DFT results

Within vdW-DF3-opt2, PbMgSe₂ [Pmmn] is found to have a direction-averaged hole mass mh (harmonic mean) of 0.215 mₑ.

Within DFT (r2SCAN), HgZnSSe [P6₃mc] is found to have a direction-averaged hole mass mh (harmonic mean) of 0.192 mₑ.

InGaSSe [Pmn2₁] (+1% biaxial strain parallel to (001)) was studied in GLLB-SC, where its direction-averaged hole mass mh (harmonic mean) equals 0.832 mₑ.

Within DFT (PBEsol), InAl7As7P [Cm] (at 6 GPa) is found to have a direction-averaged hole mass mh (harmonic mean) of 0.285 mₑ.

Cs₂MnF₆ [P3̄m1] ((0001) plane strained biaxially by +2%, remaining dimensions unchanged) was studied in DFT (LDA) (remark: doubtful), where its direction-averaged hole mass mh (harmonic mean) equals 8.603 mₑ.

Within TM, PdS₅ [C2/m] is found to have a direction-averaged hole mass mh (harmonic mean) of 0.258 mₑ.

Ca₃ScNP₂ [Immm] was studied in TASK, where its direction-averaged hole mass mh (harmonic mean) equals 0.324 mₑ.

ScY6GaN8 [P3m1] was studied in revTPSS, where its direction-averaged hole mass mh (harmonic mean) equals 0.311 mₑ and its median of the optical transition energies equals 5.069 eV.

Within vdW-DF-cx, Zn₄HgSeTe₄ [P1] ((001) plane strained biaxially by +2.4%, remaining dimensions unchanged) is found to have a direction-averaged hole mass mh (harmonic mean) of 0.137 mₑ.

pseudobrookite-type Al₂TiO₅ was studied in DFT (PBEsol), where its direction-averaged hole mass mh (harmonic mean) equals 1.028 mₑ.

Within DFT (PBEsol), Cd₅S₄Se [R3m] (+1% biaxial strain parallel to (0001)) is found to have a direction-averaged hole mass mh (harmonic mean) of 0.288 mₑ, an elastic strain energy of 1.267 meV atom⁻¹ and a direction-averaged in-plane stress σip (positive for tension) of 0.959 GPa.

RbNbP₂O₈ [C2/m] was studied in DFT (PBEsol) (remark: doubtful), where its direction-averaged hole mass mh (harmonic mean) equals 3.231 mₑ.